{"formula": "α-In2Se3-structured GaInSeTe2 monolayer ordered Te-Ga-Se-In-Te from its bottom face", "case": "relaxed from a polar seed structure with metal-anion tetrahedra below and octahedra above", "xc": "DFT-PBEsol", "remark": "not checked against measurements", "VBM relative to the vacuum level above [eV]": -5.325, "E_CBM − E_vac (top side) [eV]": -4.925}
{"formula": "an α-In2Se3-type monolayer of Ga2SeTe2 (Se-Ga-Te-Ga-Te from the bottom)", "case": "the polar form is the one with its fourfold metal below, in the reversed form with its fourfold metal above, on the polar form's lattice", "xc": "DFT-PBEsol", "remark": "not checked against measurements", "VBM relative to the vacuum level above [eV]": -4.115, "E_CBM − E_vac (top side) [eV]": -3.879}
{"formula": "SnSSe (Se-Sn-S from the bottom) on SnSe2 bilayer in AbC BcA stacking", "case": "stacking sequence read from the bottom up, capital letters denote anions, lattice-matched by strain", "xc": "rev-vdW-DF2", "remark": "not checked against measurements", "VBM relative to the vacuum level above [eV]": -6.383, "E_CBM − E_vac (top side) [eV]": -5.971}
{"formula": "bilayer of GaSe-type GaInS2 (S-Ga-In-S from the bottom) on ZrS2 in AbC BccB stacking", "case": "stacking sequence read from the bottom up, capital letters denote anions, lattice-matched by strain", "xc": "r2SCAN+rVV10", "remark": "not checked against measurements", "vacuum-aligned VBM (upper-side vacuum as zero, at 0.21 of the Γ-to-K path) [eV]": -6.777, "fraction of the VBM probability density in layer 1 from the bottom [%]": 12, "fraction of the VBM probability density in layer 2 from the bottom [%]": 88, "EC(M) − E_vac,top [eV]": -5.666, "projected weight of the lowest-energy conduction band state on layer 1 from the bottom [%]": 99, "projected weight of the lowest-energy conduction band state on layer 2 from the bottom [%]": 1}
{"formula": "parallel bilayer of ZnCl2 in the CdI2 structure on PtS2, stacking AbC–BcA", "case": "stacking sequence read from the bottom up, capital letters denote anions, lattice-matched by strain", "xc": "optB86b-vdW", "remark": "not checked against measurements", "VBM relative to the vacuum level above [eV]": -6.352, "E_CBM − E_vac (top side) [eV]": -4.599}
{"formula": "a 4-layer stack of GaSe in AbbA CaaC AbbA BaaB stacking", "case": "sites lettered from the bottom, anions in capitals", "xc": "DFT (LDA)", "remark": "not checked against measurements", "VBM relative to the vacuum level above [eV]": -5.342, "E_CBM − E_vac (top side) [eV]": -4.141}
{"formula": "bilayer of SnSSe (S-Sn-Se from the bottom) in AbC BaC stacking", "case": "anion positions in capital letters, lowest atomic plane first", "xc": "HSE06 on r2SCAN+rVV10 geometries", "remark": "not checked against measurements", "Ev(Γ) vs. top-surface vacuum level [eV]": -6.339, "fraction of the VBM probability density in layer 1 from the bottom [%]": 99, "fraction of the VBM probability density in layer 2 from the bottom [%]": 1, "EC(M) − E_vac,top [eV]": -4.878, "projected weight of the lowest-energy conduction band state on layer 1 from the bottom [%]": 14, "projected weight of the lowest-energy conduction band state on layer 2 from the bottom [%]": 86}
{"formula": "an α-In2Se3-type monolayer of AlInSSe2 (Se-Al-S-In-Se from the bottom)", "case": "relaxed from a polar start, fourfold metal below and sixfold above", "xc": "r2SCAN+rVV10", "remark": "not checked against measurements", "Ev(Γ) vs. top-surface vacuum level [eV]": -6.467, "Γ-valley conduction band edge Ec relative to the vacuum level on the upper side [eV]": -4.814}
{"formula": "AgScP2S6 monolayer isostructural with monolayer CuInP2S6", "case": "relaxed from a polar starting point, upward polarization", "xc": "DFT (LDA)", "remark": "not checked against measurements; it has no polar well", "VBM relative to the vacuum level above [eV]": -6.174, "E_CBM − E_vac (top side) [eV]": -4.391}
{"formula": "6-layer WS2 in the AbA–BcB–CaC–AbA–CaC–BcB stacking order (bottom to top)", "case": "anion positions in capital letters, lowest atomic plane first", "xc": "rev-vdW-DF2 with spin-orbit coupling", "remark": "not checked against measurements", "Ev(Γ) vs. top-surface vacuum level [eV]": -5.265, "fraction of the VBM probability density in layer 1 from the bottom [%]": 1, "fraction of the VBM probability density in layer 2 from the bottom [%]": 7, "fraction of the VBM probability density in layer 3 from the bottom [%]": 26, "fraction of the VBM probability density in layer 4 from the bottom [%]": 41, "fraction of the VBM probability density in layer 5 from the bottom [%]": 22}
{"formula": "bilayer of GaSe-type GaInS2 (S-Ga-In-S from the bottom) on SnS2 in AbC AccA stacking", "case": "stacking sequence read from the bottom up, capital letters denote anions, lattice-matched by strain", "xc": "DFT (LDA)", "remark": "not checked against measurements", "VBM relative to the vacuum level above [eV]": -6.652, "E_CBM − E_vac (top side) [eV]": -5.747}
{"formula": "180°-twisted MgBr2 bilayer with AbC AcB stacking", "case": "anion positions in capital letters, lowest atomic plane first", "xc": "r2SCAN+rVV10", "remark": "not checked against measurements", "Ev(Γ) vs. top-surface vacuum level [eV]": -7.724, "fraction of the VBM probability density in layer 1 from the bottom [%]": 45, "fraction of the VBM probability density in layer 2 from the bottom [%]": 55}
{"formula": "bilayer of ZrSSe (Se-Zr-S from the bottom) on ZrSSe (S-Zr-Se from the bottom) in AbC AcB stacking", "case": "anion positions in capital letters, lowest atomic plane first", "xc": "DFT (LDA)", "remark": "not checked against measurements", "VBM relative to the vacuum level above [eV]": -5.760, "E_CBM − E_vac (top side) [eV]": -5.398}
{"formula": "BP on MoSSe in AbA Ca stacking, MoSSe ordered Se-Mo-S from the bottom", "case": "stacking sequence read from the bottom up, capital letters denote anions, lattice-matched by strain", "xc": "r2SCAN+rVV10", "remark": "not checked against measurements", "valence band maximum at the K point with respect to the top-surface vacuum level [eV]": -5.370, "fraction of the VBM probability density in layer 1 from the bottom [%]": 4, "fraction of the VBM probability density in layer 2 from the bottom [%]": 96, "K-point conduction-band minimum (CBM) measured from the upper-surface vacuum level [eV]": -4.291, "projected weight of the lowest-energy conduction band state on layer 1 from the bottom [%]": 100, "projected weight of the lowest-energy conduction band state on layer 2 from the bottom [%]": 0.00}
{"formula": "S-In-In-Se-Se-In-In-S (bottom to top) In2SSe bilayer of GaSe-type layers in AbbA BaaB stacking", "case": "anion positions in capital letters, lowest atomic plane first", "xc": "optB86b-vdW", "remark": "not checked against measurements", "VBM relative to the vacuum level above [eV]": -6.159, "E_CBM − E_vac (top side) [eV]": -5.006}
{"formula": "monolayer Al2O3 in the α-In2Se3 structure", "case": "relaxed from a polar seed structure with metal-anion tetrahedra below and octahedra above", "xc": "DFT (LDA)", "remark": "not checked against measurements; another form is lower than the polar one", "VBM relative to the vacuum level above [eV]": -8.984, "E_CBM − E_vac (top side) [eV]": -6.498}
{"formula": "α-In2Se3-like In2Te3 homobilayer in AcBbA BcCaB registry (bottom layer tetrahedral side up, top layer tetrahedral side down)", "case": "anion positions in capital letters, lowest atomic plane first", "xc": "HSE06 on r2SCAN+rVV10 geometries", "remark": "not checked against measurements; a layer's own planes slip at some shifts, so it may keep its form only by symmetry", "VBM with respect to the top-side vacuum level (at 0.29 of the way from Γ to M) [eV]": -5.967, "fraction of the VBM probability density in layer 1 from the bottom [%]": 2, "fraction of the VBM probability density in layer 2 from the bottom [%]": 98, "Γ-valley conduction band edge Ec relative to the vacuum level on the upper side [eV]": -4.919, "projected weight of the lowest-energy conduction band state on layer 1 from the bottom [%]": 50, "projected weight of the lowest-energy conduction band state on layer 2 from the bottom [%]": 50}
{"formula": "PtSSe (S/Pt/Se, bottom to top) atop monolayer PtSe2, AbC BaC stacking", "case": "stacking sequence read from the bottom up, capital letters denote anions, lattice-matched by strain", "xc": "rev-vdW-DF2", "remark": "not checked against measurements", "VBM relative to the vacuum level above [eV]": -5.026, "E_CBM − E_vac (top side) [eV]": -4.496}
{"formula": "HfSSe (Se-Hf-S from the top) on SnS2 in the AbC AbC stacking", "case": "stacking sequence read from the bottom up, capital letters denote anions, lattice-matched by strain", "xc": "rev-vdW-DF2", "remark": "not checked against measurements", "VBM relative to the vacuum level above [eV]": -5.926, "E_CBM − E_vac (top side) [eV]": -5.450}
{"formula": "bilayer of GaSe-type Ga2SSe (Se-Ga-Ga-S from the bottom) on ZrS2 in AbC AccA stacking", "case": "stacking sequence read from the bottom up, capital letters denote anions, lattice-matched by strain", "xc": "rev-vdW-DF2 with spin-orbit coupling", "remark": "not checked against measurements", "vacuum-aligned VBM (upper-side vacuum as zero, at 0.21 of the Γ-to-K path) [eV]": -6.234, "fraction of the VBM probability density in layer 1 from the bottom [%]": 11, "fraction of the VBM probability density in layer 2 from the bottom [%]": 89, "EC(M) − E_vac,top [eV]": -5.642, "projected weight of the lowest-energy conduction band state on layer 1 from the bottom [%]": 99, "projected weight of the lowest-energy conduction band state on layer 2 from the bottom [%]": 1}
{"formula": "GaS 4-layer slab, AbbA/BccB/CbbC/AccA stacking", "case": "anion positions in capital letters, lowest atomic plane first", "xc": "rev-vdW-DF2", "remark": "not checked against measurements", "VBM relative to the vacuum level above [eV]": -5.905, "E_CBM − E_vac (top side) [eV]": -4.164}
{"formula": "an antiparallel bilayer of MgCl2 on ZrS2 in AbC BaC stacking", "case": "sites lettered from the bottom, anions in capitals, strained to a common lattice", "xc": "rev-vdW-DF2", "remark": "not checked against measurements", "VBM relative to the vacuum level above [eV]": -6.499, "E_CBM − E_vac (top side) [eV]": -5.421}
{"formula": "bilayer of GaSe-type Ga2SSe (Se-Ga-Ga-S from the bottom) on GaSe in AbbA BccB stacking", "case": "stacking sequence read from the bottom up, capital letters denote anions, lattice-matched by strain", "xc": "rev-vdW-DF2", "remark": "not checked against measurements", "VBM relative to the vacuum level above [eV]": -6.000, "E_CBM − E_vac (top side) [eV]": -4.520}
{"formula": "an NbOI2-type monolayer of NbOClI (Cl above, I below)", "case": "relaxed from a polar start", "xc": "HSE06 on r2SCAN+rVV10 geometries", "remark": "not checked against measurements", "valence band maximum relative to the vacuum above (at X) [eV]": -6.823, "Y-point conduction-band minimum (CBM) measured from the upper-surface vacuum level [eV]": -5.076}
{"formula": "a bilayer of SnSSe (S-Sn-Se from the bottom) on ZrS2 in AbC BaC stacking", "case": "sites lettered from the bottom, anions in capitals, strained to a common lattice", "xc": "HSE06 on r2SCAN+rVV10 geometries", "remark": "not checked against measurements", "Ev(Γ) vs. top-surface vacuum level [eV]": -6.487, "fraction of the VBM probability density in layer 1 from the bottom [%]": 0.00, "fraction of the VBM probability density in layer 2 from the bottom [%]": 100, "EC(M) − E_vac,top [eV]": -4.903, "projected weight of the lowest-energy conduction band state on layer 1 from the bottom [%]": 41, "projected weight of the lowest-energy conduction band state on layer 2 from the bottom [%]": 59}
{"formula": "bilayer CdI2 (parallel, AbC BcA stacking)", "case": "anion positions in capital letters, lowest atomic plane first", "xc": "optB86b-vdW", "remark": "not checked against measurements", "VBM relative to the vacuum level above [eV]": -6.357, "E_CBM − E_vac (top side) [eV]": -4.217}